Computed values

[r2SCAN] Zr4Hf6Cs3C5O10 [Cmcm]: formation energy from the elements = -2.35 eV atom⁻¹
[r2SCAN] Ag2In8As7Te3 [Cm]: formation energy from the elements = -0.33 eV atom⁻¹